Calculated properties

La2AuGe [No. 38] was studied in r2SCAN, where its heat of formation equals -0.92 eV atom⁻¹.
Within LDA, LiAgO2 [No. 53] is found to have a heat of formation of -1.05 eV atom⁻¹.
Within r2SCAN, ordered Ga0.2Al0.8N [No. 44] is found to have a heat of formation of -1.42 eV atom⁻¹.
Within r2SCAN, BaCa3Pd [I4mm] is found to have a heat of formation of -0.30 eV atom⁻¹.
SrAuSb [No. 187] was studied in MS-PBEl, where its heat of formation equals -0.94 eV atom⁻¹.
BaSrSnTe3 [No. 12] was studied in MACE-MPA-0 (machine-learned potential), where its heat of formation equals -1.25 eV atom⁻¹.
Within LDA, HfTe2Se [No. 11] (remark: doubtful: it includes the strain energy of another functional's geometry) is found to have a heat of formation of -0.79 eV atom⁻¹.
Al3TiRh4 [No. 123] was studied in vdW-DF (remark: doubtful: it includes the strain energy of another functional's geometry), where its heat of formation equals -0.99 eV atom⁻¹.
Rb2NaInI4 [P2/m] was studied in AM05 (remark: doubtful: it includes the strain energy of another functional's geometry), where its heat of formation equals -1.20 eV atom⁻¹.
ZrNi4Sn [F-43m] was studied in r²SCAN+rVV10, where its heat of formation equals -0.38 eV atom⁻¹.
D022 MoNi3 was studied in PBEsol, where its heat of formation equals -0.10 eV atom⁻¹.
Within r2SCAN, WAuSe4 [P2/m] is found to have a heat of formation of -0.15 eV atom⁻¹.
Within r2SCAN, Zn4SSeTe2 [Cm] is found to have a heat of formation of -0.69 eV atom⁻¹.
BaBe2P2 [No. 164] was studied in PBEsol, where its heat of formation equals -0.62 eV atom⁻¹.
Within HSE06, HfTaNb7 [No. 8] is found to have a heat of formation of 0.04 eV atom⁻¹.
SrCa2Ga [No. 99] was studied in HSE06, where its heat of formation equals -0.20 eV atom⁻¹.
ScAuGaAl4 [No. 123] was studied in PET-MAD-S 1.6 (machine-learned potential), where its heat of formation equals -0.37 eV atom⁻¹.
Within HSE06, HfPtAg2 [No. 139] is found to have a heat of formation of -0.42 eV atom⁻¹.
YScCu [No. 107] was studied in SevenNet-l3i5 (machine-learned potential), where its heat of formation equals -0.15 eV atom⁻¹.
ZrCdGa2 [No. 123] was studied in PBEsol, where its heat of formation equals -0.44 eV atom⁻¹.
Within MACE-MPA-0 (machine-learned potential), Al4SiGe3O14 [R-3m] is found to have a heat of formation of -2.26 eV atom⁻¹.
Ba2STe [R3m] was studied in mBEEF, where its heat of formation equals -1.98 eV atom⁻¹.
AgSbS [C2/m] was studied in PET-OMat-S (machine-learned potential), where its heat of formation equals -0.02 eV atom⁻¹.
Within PET-OMat-S (machine-learned potential), La4SnSe2S [No. 139] is found to have a heat of formation of -1.72 eV atom⁻¹.